First-principles data

formula, case, method, remark, C_Q (e²qQ/h) of ⁶⁷Zn [MHz], EFG asymmetry parameter η
amorphous ternary oxide containing gallium and zinc in a mole ratio of 1 to 5, "Zn atom (bonded to 3 O and 1 H; to 4 O without the defect; 1.80 Å from the defect) at an O vacancy with one H 2.3 Å away (charge -1; as H on metal; the missing O was bonded to 1 Ga and 3 Zn; the metals nearest to the vacant site are Zn at 1.3 Å, Ga at 1.5 Å, Zn at 2.0 Å, Zn at 2.4 Å and Zn at 3.5 Å)", r²SCAN, "such values missed their lab check; a learned potential made the glass; metals trap two of the electrons, and in HSE06 such forms are almost never as stable as charge +1", 49.2, 0.31